Simulation summary

Calculations on In3AlGaP5 (Cm) with PET-MAD-S 1.6 (machine-learned potential) yield a Hill shear modulus of 36.89 GPa, a VRH Young's modulus of 94.00 GPa, a max. Γ phonon freq. (computed cell) of 419.2 cm⁻¹, an E<sub>mix</sub> (ref. In<sub>3</sub>Al<sub>2</sub>P<sub>5</sub> and In<sub>3</sub>Ga<sub>2</sub>P<sub>5</sub>, both Imm2) of 0.284 meV atom⁻¹, an isotropic Poisson ratio (VRH) of 0.274 and an empirically estimated Vickers hardness of 5.570 GPa.